compound	symmetry	case	theory	result
rhombohedral CdBiSbTe	R3m	same cell size and shape as CdInSbTe	HSE06	theoretical min. direct gap 0.771 eV
tetragonal Zn3WN4	I-42m	-	HISS	theoretical min. direct gap 4.207 eV; shear modulus (VRH average) 76.73 GPa; E_VRH 200.2 GPa; elastic stiffness c11 239.9 GPa; elastic stiffness c12 134.0 GPa; elastic stiffness c13 137.9 GPa
Sr2InO3F	P4/nmm	on the lattice of Ba2InO3F	HISS	theoretical min. direct gap 5.071 eV
cubic LiCaCoH6	F-43m	under biaxial strain of +2% in the (110) plane	mBJ	theoretical min. direct gap 3.460 eV